| formula | space group | functional | relative energy vs. the P3m1 polymorph [meV per atom] |
|---|---|---|---|
| rhombohedral Mg2STe | R3m | PET-OMat-S (machine-learned potential) | 6.48 |